DFT results

- In5Al3As4Sb4 [#160], neutral Al_{In} (site 3 of 5), 64-atom simulation cell: HSE06 theoretical occupied-unoccupied gap 0.134 eV
- Mg3Au2Zn [#123]: r2SCAN a-axis length 3.317 angstrom, lattice parameter c 9.512 angstrom